DFT results

monoclinic HfO$_2$(001) film with TaC(001) top and bottom electrodes, O atom (bonded to 3 Hf at 2.04 to 2.14 Å; 4.7 Å into the monoclinic HfO2(001) from the electrode's outer plane) in a stack
functional: LAK ΔSCF on r2SCAN geometries
remark: atoms' shifts narrowly missed their lab check; one small model of the interface; the oxide's binding energies are probably too high
binding energy of the oxygen 1s core level from the Fermi energy, calibrated using one experimental line: 531.53 eV

Mo((CH$_3$)$_3$CN)2(N(CH$_3$)$_2$)2/O$_3$ thermal ALD process for Mo on Mo(321), doses: 10 Pa for 2 s then 100 Pa for 10 s, with 5 s purges
functional: a mean-field microkinetic model on r2SCAN+rVV10//rev-vdW-DF2 (worse than guessing on published processes)
remark: this model missed its lab check; every site acts as a step edge in the model; the model has no sink for the precursor's carbon, so any that stays limits growth; saturation is unsure, as dense layers rebuild the surface; no growth of Mo, with solid MoO2 favoured; that may be false, as this functional puts deposition too far uphill; not yet steady
net Mo deposition per ALD cycle at 200 °C: 0.00 atoms/nm²

monoclinic HfO2 (space group P21/c), Sr on Hf's site, net spin 0 μB at charge 0 and 1 μB at charge -1, in a metastable form at charge 0
functional: DD-r2SCAN
remark: one charge is never the lowest (negative U); from an extrapolated curve; such values missed their lab check
energy released on relaxing charge state 0 from the equilibrium geometry of charge state -1 to its own: 2.43 eV
Huang–Rhys factor on the q = 0 potential energy surface, starting from the q = -1 structure: 53

F–As pair (neutral atoms, isolated), lowest state found, head-on (180° c.m. scattering), c.m. energies
functional: scalar-relativistic Hartree-Fock
remark: not checked against measurements
minimum internuclear distance at a collision energy of 1 eV: 1.383 angstrom
minimum internuclear distance at a collision energy of 3 eV: 1.322 angstrom
minimum internuclear distance at a collision energy of 10 eV: 1.201 angstrom
minimum internuclear distance at a collision energy of 30 eV: 1.044 angstrom
minimum internuclear distance at a collision energy of 100 eV: 0.841 angstrom
minimum internuclear distance at a collision energy of 300 eV: 0.628 angstrom

SiClCH₃(ads) → CH₃(ads) + SiCl(ads) on Mo₃Si(110) with Si termination
functional: optB88-vdW//rev-vdW-DF2
remark: not checked against measurements
reaction energy relative to isolated adsorbed species, without coadsorbate interactions: 0.29 eV

hydroxylated α-Al$_2$O$_3$(0001) (15.3 bridging OH/nm²), Zr atom (in Cl2Zr; bonded to 2 Cl, and to 4 O of the surface) of the adsorbed product of the step O-H* + O-ZrCl3* → (O)2ZrCl2* + HCl (earlier: ZrCl4 binds at O-H and loses Cl as HCl), surface concentration Γ = 0.73 nm⁻²
functional: HSE06 ΔSCF on r2SCAN+rVV10 geometries
remark: not checked against measurements; the product may have lower forms; less sure for a transition metal in a compound
ΔE$_B$(Zr 3d5/2) relative to Zr bound to 4 Cl in ZrCl$_4$(g): -3.56 eV

single N atom adsorbed on Cu(100)
functional: PBEsol
remark: not checked against measurements
E$_b$ of the adatom relative to the free atom (negative = bound): -5.257 eV

Ti–V pair (neutral atoms, isolated), lowest state found, head-on (180° c.m. scattering), c.m. energies
functional: scalar-relativistic MP2
remark: not checked against measurements
minimum internuclear distance at a collision energy of 100 eV: 0.890 angstrom
minimum internuclear distance at a collision energy of 300 eV: 0.690 angstrom
minimum internuclear distance at a collision energy of 1000 eV: 0.4947 angstrom
minimum internuclear distance at a collision energy of 3000 eV: 0.3313 angstrom

the product complex of the gas-phase reaction WCl5 + SiH(NH2)3 → WHCl4 + SiCl(NH2)3, doublet; second reactant: a molecular model of a hydride on nitride; surface modeled: silicon nitride
functional: PBE0-D3(BJ)//ωB97X-D3(BJ)
remark: not checked against measurements; strong spin-orbit coupling is left out
ΔH(298 K) relative to separated reactants: -127.5 kJ mol⁻¹

4H-SiC (space group P63mc), P on Si's site next to interstitial C, 4H polytype, charge +1, spin 1, on the hexagonal site of Si, about Cs symmetry, nucleus: C with 4 Si at 1.84 to 1.90 Å, 3.67 Å from the atom with the most spin, mean of 2 alike
functional: r2SCAN on HSE06 geometries
remark: in a test radical the isotropic part was over 25% off the all-electron value
carbon-13 contact hyperfine coupling: 14.6 MHz
axial component b of the carbon-13 hyperfine tensor (A∥ = a + 2b): 1.73 MHz

zinc(II) oxide, complex formed by an Al-for-Zn substitution and a Sn-for-Zn substitution (Al$_{Zn}$–Sn$_{Zn}$), charge +1, atom: Sn with 4 O at 2.11 to 2.39 Å, part of the defect
functional: HSE06 ΔSCF on r2SCAN geometries
remark: such values missed their lab check, which had only other elements
ΔE$_B$(Sn 3d) relative to Sn_Zn (q = +2): -2.20 eV

Hf$_{0.5}$Zr$_{0.5}$O$_2$ (Pca2₁) doped with Ce at 6.25% of the cation sublattice, one Hf$_{15}$Zr$_{15}$Ce$_2$O$_{64}$ quasi-random supercell as a single-domain (111) film, equibiaxial strain of -3%, Voigt axes set with 1 on the long axis and 3 on the polarization vector counted from the fluorite structure
functional: r2SCAN
remark: not checked against measurements
second-order elastic constant C44: 87 GPa
second-order elastic constant C55: 90 GPa
second-order elastic constant C66: 129 GPa

adsorbed CH$_3$CH(CH$_3$)NCHCHNH on Ni/Si-terminated NiSi(111)
functional: rev-vdW-DF2
remark: the surface itself rearranges
vibrational zero-point energy change accompanying adsorption: 0.06 eV
sum of net atomic Bader charges over the adsorbate: -2.50 e
adsorption-induced work function shift Δφ for a surface area of 1.16 nm² per adsorbate: -0.93 eV
top harmonic vibrational frequency of the adsorbed species: 3343 cm-1

one Cs atom on free-standing monolayer h-BN with a single B vacancy whose 3 rim atoms are replaced by O, adsorption configuration, supercell of 71 atoms excluding the adatom
functional: r2SCAN+rVV10
HOMO energy relative to the vacuum level on the atom's side: -2.24 eV
E$_{LUMO}$ − E$_{vac}$ (atom side): -1.62 eV

InGaZnO$_4$ (amorphous), O atom (bonded to 1 In, 1 Ga and 1 Zn; to 1 In, 1 Ga and 2 Zn without the defect; 3.52 Å from the defect) at an O vacancy holding one H (charge -1; as H on metal; the missing O was bonded to 2 Ga and 1 Zn; nearest metals Ga at 1.6 Å, Zn at 1.6 Å, Ga at 1.9 Å, Zn at 3.6 Å and Ga at 3.8 Å)
functional: r2SCAN
remark: such values missed their lab check; a learned potential made the glass; metals trap two of the electrons, and in HSE06 such forms are almost never as stable as charge +1; includes a lasting rearrangement of the glass
¹⁷O C_Q: 3.92 MHz
asymmetry η$_Q$ of the quadrupole coupling tensor: 0.31

an adatom of In on free-standing monolayer 1T-PtSe2
functional: HSE06
stable charge state at midgap Fermi level: 1 e
highest accessible stable charge state q: 1 e
lower limit of the stable charge-state range: 0.00 e

cyclo[CH(SiCl$_2$)CHCHCHCH] adsorbed on the mixed Ru/Si-terminated (110) surface of CsCl-type RuSi
functional: RPBE//rev-vdW-DF2
remark: the same calculation in rev-vdW-DF2 missed its lab check
ΔE$_{form}$ (ref. HCl(g), SiH$_4$(g), CH$_4$(g), H$_2$(g)): 4.83 eV

Ta$_2$AlC MAX phase, (10$\bar{1}$0) single crystal, in-plane transport perpendicular to [$\bar{1}$2$\bar{1}$0], fully diffuse surface scattering (p = 0)
functional: r2SCAN + a Boltzmann size-effect model
remark: not checked against measurements; its bulk resistivity comes from a calculation that missed its lab check
resistivity at 295 K for a film thickness of 5 nm: 99.8 micro-ohm cm
resistivity at 295 K for a film thickness of 10 nm: 77.2 micro-ohm cm
resistivity at 295 K for a film thickness of 20 nm: 64.4 micro-ohm cm

the gas-phase reaction MoBr4 → MoBr3 + Br
functional: a collision-limit estimate on ωB97M(2)//PBE0-D3(BJ)
remark: not checked against measurements
log10(k∞,max/s⁻¹) at 200 °C: -13.9
log10(k∞,max/s⁻¹) at 300 °C: -8.4
log10(k∞,max/s⁻¹) at 400 °C: -4.6

the reaction AlH(N(CH3)2)2* → AlH(N(CH3)2)* + N(CH3)2* on Al/Sc-terminated Al3Sc(111)
functional: r2SCAN+rVV10//rev-vdW-DF2
remark: the same calculation in rev-vdW-DF2 missed its lab check
intrinsic activation energy of the surface step, from the adsorbed reactant: 0.74 eV
apparent activation energy relative to the gas-phase reactant: -1.50 eV

amorphous Si$_3$N$_4$, surface groups: 4.3 NH$_2$/nm² + 4.3 NH/nm², reaction N-H* + MoF6 → N-MoF5* + HF at a full inhibitor layer of acetic acid (bound by AcOH + NH2* → C2H3O2* + NH3; 4.3 per nm²), surface cell area 1.16 nm², p = 10 Pa
functional: transition-state theory on rev-vdW-DF2//r2SCAN+rVV10
remark: not checked against measurements; its edge-sharing tetrahedra may be unusually reactive; one patch of a glass that a learned potential made; the slab has a lower form; with estimated vibrations
log10 of the net turnover frequency in s⁻¹ at 250 °C, neglecting competing reactions: -7.5
log10 of the net turnover frequency in s⁻¹ at 400 °C, neglecting competing reactions: -5.9
log10 of the net turnover frequency in s⁻¹ at 550 °C, neglecting competing reactions: -4.8

α-cristobalite SiO$_2$(101) with 4.9 Q³ silanols/nm², Hf atom (in C7H13HfN2; bonded to 2 N and 5 C, and to O of the surface) of the adsorbed product of the step O-Hf(C5H5)(NMe2)2* + NH3 → O-Hf(C5H5)(NH2)(NMe2)* + HNMe2 (earlier: HfCp(NMe2)3 binds at O-H and loses NMe2 as HNMe2), surface concentration Γ = 0.61 nm⁻²
functional: HSE06 ΔSCF on r2SCAN+rVV10 geometries
remark: not checked against measurements; the product may have lower forms; less sure for a transition metal in a compound
Hf 4f7/2 core-level shift relative to Hf bonded to 3 N and 5 C in gas-phase HfCp(NMe2)3: 1.27 eV

SiBr$_3$I* → SiBr$_2$I* + Br* on C49 TiSi$_2$(021) (Si-terminated, a < c < b setting)
functional: harmonic transition-state theory on r2SCAN+rVV10//rev-vdW-DF2
remark: the same calculation in rev-vdW-DF2 missed its lab check on barriers; the surface itself rearranges; a bond is so stretched that an adsorbate may be little more than its pieces
log10 of the reverse reaction rate per site in s⁻¹ at unit coverages and 300 °C: -4.1

antipolar orthorhombic (Pbca) ZrO2 with Al on 6.25% of the cation sites and compensating vacancies on 1.56% of the O sites, clamped to the polar phase's (001) plane at +1% biaxial strain, in its own lowest orientation, one quasi-random Zr30Al2O63 cell
functional: PBEsol
remark: not checked against measurements
shortest edge length of the pseudo-cubic unit cell: 4.968 angstrom
pseudocubic lattice parameter b$_{pc}$, with a$_{pc}$ ≤ b$_{pc}$ ≤ c$_{pc}$: 5.084 angstrom
max(a$_{pc}$, b$_{pc}$, c$_{pc}$): 5.293 angstrom